MgMoTeO6 (P21212) by r2SCAN+rVV10 -> C44 18.7 GPa, C55 29.1 GPa, C66 53.9 GPa
Dy(HCO2)3 (R3m) by r²SCAN -> C11 157 GPa, C12 83.3 GPa, C13 57.4 GPa, C33 146 GPa, C44 38.5 GPa, C14 -8.3 GPa
Cs5BrCl4 (I4/m) by r2SCAN+rVV10 -> C11 33.5 GPa, C12 9.4 GPa, C13 4.0 GPa, C33 38.7 GPa, C44 2.5 GPa, C66 7.9 GPa
VNi9Ga2 (P4/mmm) by r²SCAN -> C11 299 GPa, C12 175 GPa, C13 176 GPa, C33 295 GPa, C44 139 GPa, C66 136 GPa
MnFe3Al (P21/c) by r²SCAN -> C44 43.3 GPa, C55 85.7 GPa, C66 103 GPa, C15 47.1 GPa, C25 -39.6 GPa, C35 -20.6 GPa
SrLuCuSe3 (Cmcm) by r²SCAN -> C44 2.7 GPa, C55 32.0 GPa, C66 42.1 GPa
La2CuP2O (C2/m) by r²SCAN -> C46 -15.7 GPa
C7H7N2NdO8 (P-1) by r2SCAN+rVV10 -> C44 15.9 GPa, C55 20.5 GPa, C66 14.8 GPa, C14 -1.5 GPa, C15 5.4 GPa, C16 -11.5 GPa
Sr2P2O7 (C2/m) by r²SCAN (remark: elastically unstable) -> C11 173 GPa, C12 45.5 GPa, C13 57.6 GPa, C22 123 GPa, C23 72.0 GPa, C33 107 GPa
Zn2MoO4(SeO3) (P21) by r²SCAN -> C46 0.4 GPa
BaMg2RhIn (P4/mmm) by r²SCAN -> C11 107 GPa, C12 20.8 GPa, C13 11.9 GPa, C33 163 GPa, C44 14.0 GPa, C66 19.7 GPa
CaNi3Ga2 (P6/mmm) by r²SCAN -> C11 190 GPa, C12 61.8 GPa, C13 86.4 GPa, C33 256 GPa, C44 73.5 GPa
C6H14O9 (C2/c) by r2SCAN+rVV10 -> C11 38.7 GPa, C12 23.0 GPa, C13 18.7 GPa, C22 31.4 GPa, C23 10.9 GPa, C33 29.1 GPa
HfV2Mo (Immm) by r²SCAN -> C44 64.4 GPa, C55 72.5 GPa, C66 44.0 GPa
ZnFeO3 (P-1) by r2SCAN+U -> C45 -3.5 GPa, C46 0.4 GPa, C56 15.8 GPa
Ba3Co2RuO9 (Cm) by r2SCAN+U -> C44 42.3 GPa, C55 43.2 GPa, C66 63.0 GPa, C15 -3.9 GPa, C25 1.8 GPa, C35 2.2 GPa
ZnFeF5 (P21/c) by r2SCAN+U -> C44 21.0 GPa, C55 28.1 GPa, C66 36.4 GPa, C15 -8.6 GPa, C25 0.9 GPa, C35 -21.5 GPa
Y2Ru2Si (C2/c) by r²SCAN -> C44 38.8 GPa, C55 42.1 GPa, C66 36.5 GPa, C15 -34.1 GPa, C25 11.7 GPa, C35 -5.1 GPa
Y3Pt4Zn4 (Immm) by r²SCAN -> C11 158 GPa, C12 117 GPa, C13 94.8 GPa, C22 144 GPa, C23 87.0 GPa, C33 176 GPa
CaAg2SiSe4 (I222) by r2SCAN+rVV10 -> C11 95.4 GPa, C12 34.4 GPa, C13 47.7 GPa, C22 61.9 GPa, C23 31.0 GPa, C33 46.0 GPa
C5H4AgN2O6Re (P21/c) by r2SCAN+rVV10 -> C44 1.9 GPa, C55 8.7 GPa, C66 10.8 GPa, C15 -4.4 GPa, C25 -1.1 GPa, C35 -17.6 GPa
Sc4Sb3P (Cmmm) by r²SCAN -> C44 34.1 GPa, C55 71.1 GPa, C66 33.4 GPa
BaTiF6 (R-3m) by r²SCAN -> C11 104 GPa, C12 43.8 GPa, C13 28.2 GPa, C33 120 GPa, C44 18.3 GPa, C14 -1.8 GPa
C26H24N2NiO2S4 (P-1) by r2SCAN+rVV10 -> C11 17.3 GPa, C12 8.1 GPa, C13 10.7 GPa, C22 18.6 GPa, C23 12.0 GPa, C33 23.0 GPa
Ba3WO6 (P-1) by r²SCAN -> C24 5.6 GPa, C25 -7.6 GPa, C26 -12.5 GPa, C34 3.6 GPa, C35 5.1 GPa, C36 -10.5 GPa
Nb3Rh2Au (P4/mmm) by r²SCAN -> C11 356 GPa, C12 128 GPa, C13 166 GPa, C33 332 GPa, C44 110 GPa, C66 25.7 GPa
SrY8 (Fmmm) by r²SCAN -> C11 50.3 GPa, C12 29.1 GPa, C13 26.1 GPa, C22 44.2 GPa, C23 32.0 GPa, C33 42.9 GPa
Ca3PtAu2 (Cmmm) by r²SCAN -> C11 97.1 GPa, C12 41.2 GPa, C13 46.3 GPa, C22 97.3 GPa, C23 45.9 GPa, C33 88.5 GPa
Sc3Ni4As4 (Immm) by r²SCAN -> C44 78.2 GPa, C55 67.8 GPa, C66 84.7 GPa
SrAu2SiSe4 (I222) by r2SCAN+rVV10 -> C11 83.5 GPa, C12 18.7 GPa, C13 33.1 GPa, C22 50.8 GPa, C23 25.0 GPa, C33 33.6 GPa
K2MnV2O7 (P-421m) by r2SCAN+U -> C11 73.5 GPa, C12 39.5 GPa, C13 25.9 GPa, C33 42.7 GPa, C44 15.1 GPa, C66 22.2 GPa
VCr2Si6 (C222) by r²SCAN -> C44 163 GPa, C55 166 GPa, C66 178 GPa